Task: estimate the HSE06+D3(BJ) result for Bi$_3$SbSe$_6$ [R3m].
Answer: formation energy per atom -0.38 eV per atom

Task: estimate the r2SCAN result for KRhSe$_2$ [R3m] (ε$_{biax}$ = +1.5% in the (0001) plane) (remark: without LO-TO splitting).
Answer: highest optical phonon frequency at Γ 229 cm⁻¹

Q: What does rVV10 give for Zr3S4Se2 [P3m1]?
A: The formation energy per atom is -1.57 eV per atom.

Task: estimate the BLYP result for Ba$_2$LaTaO$_6$ [R$\bar{3}$].
Answer: V/N 17.1 Å^3/atom

Q: What does WC give for SrMg$_2$F$_6$ [P$\bar{3}$1m]?
A: The theoretical band gap is 7.15 eV.

Q: What does rev-vdW-DF2 give for CaZr$_2$Ni$_2$ [I4/mmm]?
A: The electronic density of states near the Fermi level (within about 0.2 eV) is 0.605 states/eV per atom.

Task: estimate the SG4 result for BaSrTe2 [R-3m] (+3% uniaxial strain along [11-20]) (remark: without LO-TO splitting).
Answer: highest optical phonon frequency at Γ 131 cm⁻¹

Q: What does r²SCAN+rVV10 give for SrAgZn [P4/nmm]?
A: The electronic density of states near the Fermi level (within about 0.2 eV) is 0.556 states/eV per atom.

Task: estimate the DD-RSH-CAM result for Ca$_5$B$_3$O$_9$F [Cm] (P = 4 GPa).
Answer: theoretical direct band gap 8.669 eV

Q: What does PBEsol give for CaGaIn5 [P4/mmm]?
A: The bulk modulus B$_0$ is 44 GPa.

Q: What does PBEsol give for Mg$_2$In$_3$GaO$_8$ [R$\bar{3}$m]?
A: The V/N is 12.2 Å^3/atom.

Task: estimate the HSE06+D3(BJ) result for YBiO2I2 [P4mm] (+2% biaxial strain in the (001) plane) (remark: without LO-TO splitting).
Answer: highest optical phonon frequency at Γ 471 cm⁻¹

Task: estimate the r2SCAN result for Mg2ZnAs2 [P3m1].
Answer: theoretical band gap 0.96 eV

Q: What does LAK give for RhCuAl$_2$ [P6$_3$mc]?
A: The formation energy per atom is -0.54 eV per atom.

Task: estimate the AM05 result for Ag$_4$SnSb [P4/mmm] (remark: doubtful).
Answer: electronic density of states near the Fermi level (within about 0.2 eV) 0.312 states/eV per atom

Q: What does r²SCAN+rVV10 give for SnSi$_3$ [Imm2] (under uniaxial strain of -1.6% in the [001] direction)?
A: The E(ε) − E(0) is 2.553 meV/atom and the uniaxial stress (tension positive) is -2.192 GPa.

Q: What does r²SCAN+rVV10 give for TaAlCu$_4$ [F$\bar{4}$3m]?
A: The electronic density of states near the Fermi level (within about 0.2 eV) is 0.836 states/eV per atom.

Q: What does HSE06 give for LaPdAu$_2$ [R3m]?
A: The electronic density of states near the Fermi level (within about 0.2 eV) is 0.376 states/eV per atom and the mean Fermi velocity ⟨v$_F$⟩ is 6.128 10⁵ m/s.

Q: What does HSE06 give for In$_2$Al$_2$N$_3$As [Pm]?
A: The V/N is 15.2 Å^3/atom.

Task: estimate the PBEsol result for Ti$_2$W$_2$CN [I$\bar{4}$m2] (remark: without LO-TO splitting).
Answer: highest optical phonon frequency at Γ 707 cm⁻¹

Q: What does SevenNet-l3i5 (machine-learned potential) give for CaPbCdO$_2$Br$_2$ [Cm]?
A: The V/N is 23.1 Å^3/atom.

Task: estimate the PET-OMAD-S (machine-learned potential) result for Lu$_{10}$PN [P2/m].
Answer: bulk modulus B$_0$ 52 GPa

Q: What does HSE12s give for NbAl [Pnma]?
A: The V/N is 16.6 Å^3/atom.

Task: estimate the PBEsol on HSE06 bands + SOC result for LiCa$_2$NS [P4/mmm].
Answer: one-third of the trace of the electron mobility tensor at room temperature 73.70 cm² V⁻¹ s⁻¹, electron mobility in the ab plane at room temperature 75.93 cm² V⁻¹ s⁻¹ and c-axis component of the electron mobility tensor at room temperature 69.25 cm² V⁻¹ s⁻¹

Task: estimate the r2SCAN result for Sr$_4$MgZnAl$_2$In$_4$ [P1].
Answer: formation energy per atom -0.44 eV per atom

Task: estimate the PBEsol result for Be$_2$ZnHgS$_4$ [P$\bar{4}$2m] (ε$_{biax}$ = +0.5% in the (001) plane).
Answer: V/N 17.9 Å^3/atom

Task: estimate the r2SCAN result for Na$_4$ZnP$_2$ [R$\bar{3}$m].
Answer: V/N 24.8 Å^3/atom

Q: What does PBEsol give for ZrTiCSe [P$\bar{6}$m2]?
A: The c$_{33}$ is 322.5 GPa, the c$_{44}$ is 145.6 GPa, the Poisson's ratio ν$_H$ in the Hill approximation is 0.216, the isotropic aggregate V$_P$ is 7.059 km/s, the aggregate shear-wave velocity V$_S$ is 4.250 km/s and the θ$_D$ from the mean sound velocity is 573.8 K.

Task: estimate the PBEsol result for Re$_9$CN$_2$ [P$\bar{6}$2m].
Answer: bulk modulus B$_0$ 419 GPa

Task: estimate the PBEsol result for AuBPAs [Pmm2].
Answer: electronic density of states near the Fermi level (within about 0.2 eV) 0.196 states/eV per atom, mean Fermi velocity ⟨v$_F$⟩ 7.388 10⁵ m/s, Hill-averaged shear modulus G$_H$ 62.81 GPa, polycrystalline Young's modulus (Hill) 160.8 GPa, direction-averaged Drude plasma frequency 4.254 eV and orientation-averaged ρλ product 20.75 10⁻¹⁶ Ω m²

Task: estimate the optB88-vdW result for SrAg$_2$Se$_2$ [P$\bar{3}$m1].
Answer: CBM effective mass 0.08 m_e

Q: What does LDA give for trigonal Ta5WCN5 [P3m1, No. 156]?
A: The electronic density of states near the Fermi level (within about 0.4 eV) is 0.224 states/eV per atom.